Crystal & Case & Functional & Ge-Cl distance at the transition state (a bond that the reaction forms) [Å] & Ge-H distance at the transition state (a bond that the reaction forms) [Å] & Chlorine–hydrogen separation in the transition state for the bond that breaks [Å] & TS bond distance of the Ge–Ge bond cleaved in the reaction [Å] & Lower bound on the imaginary frequency of the transition state [1/cm] \\
\hline
Ge(111) surface with each topmost Ge atom bonded to one H atom & etch step (*Ge)GeH2Cl + HCl(g) → *GeH + GeH2Cl2(g) (HCl breaking the last Ge-Ge back bond), supercell cross-section 1.25 nm² & r2SCAN+rVV10 & 3.06 & 1.79 & 2.03 & 3.01 & 288 \\